Calculated properties

CdZnSe2 in P-4m2, +2% biaxial strain in the (001) plane by PBEsol on HSE06 bands + spin-orbit coupling (remark: doubtful) → electron mobility at 300 K (mean over directions) 705.2 cm²/(V s), electron mobility at 300 K (in the strained plane, on average) 709.3 cm²/(V s), electron mobility at 300 K (normal to the strained plane) 696.9 cm²/(V s), hole mobility at 300 K (mean over directions) 42.62 cm²/(V s), hole mobility at 300 K (in the strained plane, on average) 42.55 cm²/(V s), hole mobility at 300 K (normal to the strained plane) 42.75 cm²/(V s)
AlScPAs in R3m, No. 160, biaxially strained by +0.5% in the (112̄0) plane by DFT (PBEsol) (remark: without LO-TO splitting) → top optical phonon 412 cm⁻¹
HfTeH₂ in R3m, No. 160 by TM → calculated smallest direct gap 0.962 eV
Zn₂HgSSe₂ in Imm2, No. 44 by DFT (r2SCAN) → volume 24 Å³ per atom